Calculated properties

Compound  System  Method  Net spin on all the C atoms [electrons]  Net spin on all the Si atoms [electrons]  Net spin on all the Ta atoms [electrons]
4H-silicon carbide  substitutional tantalum on the silicon site (Ta_Si), 4H, charge -1, S = 1, quasi-cubic Si site, approx. C_3v symmetry  r²SCAN on HSE06 geometries  0.47  0.52  1.01